Calculated properties

We ran DFT (r2SCAN) on monoclinic AgAuI₂ (C2/m, #12) and found that its volume is 35.2 Å³/atom.

We ran r2SCAN+D3(BJ) on triclinic PdSe₂Br₂Cl₄ (P-1, #2) and found that its formation energy is -0.49 eV/atom.